Calculated properties

crystal & system & theory & remark & result \\
\hline
perovskite BaTiO3 with 2 Sr for Ba and 2 Hf for Ti in 8 formula units & one quasi-random cell, stress-free, space group Cm & r2SCAN+rVV10 & not checked against measurements & effective coordination number of Ba 11.9; largest deviation of Ba from its ideal lattice site 0.11 Å; average Ti bond length 1.937 Å; minimum first-shell bond length R_min of Ti 1.835 Å; effective coordination number of Ti 5; largest deviation of Ti from its ideal lattice site 0.21 Å \\
Ba-substituted Pbca HfO2 (antipolar orthorhombic), Ba/(all cations) = 6.25%, compensating O vacancy site fraction = 3.12% & in-plane lattice fixed to the polar phase's (111) plane at -2% biaxial strain, most stable orientation of this phase, one Hf30Ba2O62 special quasirandom structure & r2SCAN+rVV10 & - & effective coordination number of Ba 7.2; average bond length of Ba 2.622 Å; effective coordination number of Hf 6.5; average bond length of Hf 2.115 Å; effective coordination number of O 3.2; average bond length of O 2.115 Å \\
P42/nmc tetragonal ZrO2 containing 3.12% barium and 3.12% tungsten on the metal sites & fully relaxed Zr30BaWO64 supercell, one special quasi-random structure & r2SCAN+rVV10 & - & effective coordination number of Ba 7.9; average bond length of Ba 2.529 Å; effective coordination number of Zr 6.4; average bond length of Zr 2.146 Å; effective coordination number of W 4.4; average bond length of W 1.842 Å \\